Compound & Symmetry & Case & Theory & ⟨d$_{NN}$⟩ [Å] & Slab thickness d between the centres of the outermost atoms [Å] & Separation of the closest pair of atoms [Å] \\
\hline
MgCdZnTe$_3$ & P6$_3$mc, No. 186 & (10$\bar{1}$0)-oriented surface, 11.6 Å film & GGA-PBEsol & 2.690 & 9.855 & 2.530 \\